formula & space group & case & functional & directionally averaged κL at 400 K (BTE, r2SCAN+U) [W/mK] & lattice thermal conductivity along the least conductive direction at 400 K (BTE, r2SCAN+U) [W/mK] & κL,max/κL,min at 400 K from the r²SCAN+U phonon BTE & mean fractional linewidth ⟨Γ/ω⟩ at T = 400 K from the r2SCAN+U phonon Boltzmann equation [%] & wave-like tunneling fraction of the lattice thermal conductivity at 400 K from the Boltzmann transport equation with r2SCAN+U [%] \\
\hline
barium molybdenum oxide (BaMoO4) & P2_1/c, no. 14 & temperature: 400 & Boltzmann equation in r2SCAN+U & 0.72 & 0.56 & 1.47 & 7.49 & 65.68 \\